DFT results

monoclinic HfO2, substitutional lanthanum impurity at the hafnium site paired with a substitutional tungsten impurity at the hafnium site, charge +2, spin 1/2, about C1 symmetry, nucleus: O with 2 Hf at 2.04 to 2.08 Å, 1 O at 2.09 Å and 1 La at 2.36 Å, 2.09 Å from the atom with the most spin / DFT-HSE06 / principal ¹⁷O hyperfine value (smallest in size): 13.7 MHz / principal ¹⁷O hyperfine value (middle in size): 15.2 MHz / principal ¹⁷O hyperfine value (largest in size): -207 MHz / core-polarization part of the isotropic ¹⁷O hyperfine coupling: 63.6 MHz